BaSb₂F₁₂ (barium hexafluoroantimonate) (P1̄, triclinic) was studied in r²SCAN+rVV10, where its slope of Eg versus pressure equals -4.8 meV/GPa, its theoretical bandgap volume deformation potential αV equals 0.13 eV, its theoretical volume deformation potential of the minimum direct band gap equals 0.13 eV and its bulk modulus (K) equals 27.7 GPa.
Within r²SCAN, Ba3Ni2Zn4 (C2/m) is found to have an absorption cross section per unit volume of a small sphere in water from 400 to 700 nm of 25 μm²/μm³ and an absorption cross section per unit volume of a small sphere in water from 700 to 1350 nm of 6.0 μm²/μm³.
Within r²SCAN+rVV10, Rb₅KAt₆ (C2/m, monoclinic) is found to have an electric field gradient Vzz at K of 0.021 ×10²¹ V/m², a K-site field-gradient asymmetry parameter of 0.97, a magnitude of CQ(K) of 0.031 MHz and a highest K NQR frequency of 0.018 MHz.
Within r²SCAN, Sr₂Al₇Sn (P4̄m2, tetragonal) is found to have a N_4d(EF) of Sr in states/(eV·Sr atom) of 0.18, a N_3p(EF) of Al in states/(eV·Al atom) of 0.19, a N_5s(EF) of Sn in states/(eV·Sn atom) of 0.089 and a N_5p(EF) of Sn in states/(eV·Sn atom) of 0.17.
C₁₆H₁₆N₂O₄S (P2₁, monoclinic) was studied in r²SCAN+rVV10, where its formation energy per atom equals -0.1 eV/atom.
Ta2Fe3Ge (P63/mmc) was studied in r²SCAN, where its unscreened Drude ħω_p equals 2.15 eV, its smallest principal value of unscreened ħω_p equals 1.93 eV, its ħω of the lowest plasmon equals 20.44 eV, its solar-weighted absorptance of an optically thick sample equals 41 %, its T_lum (film thickness 10 nm) equals 20 % and its width of the hyperbolic frequency range equals 0.00 eV.
UCr₄C₄ (I4/m, tetragonal) was studied in r²SCAN, where its stiffness coefficient c16 equals -14.0 GPa.
Within r²SCAN, Pd₂AgSn (Fm3̄m, cubic) is found to have a Pd 4d orbital occupancy per atom of 9.4, an EF-referenced center of mass of the occupied Pd 4d partial DOS of -3.07 eV, an Ag 4d orbital occupancy per atom of 9.8, an EF-referenced center of mass of the occupied Ag 4d partial DOS of -4.87 eV, a Sn 5s orbital occupancy per atom of 1.4 and an EF-referenced center of mass of the occupied Sn 5s partial DOS of -8.20 eV.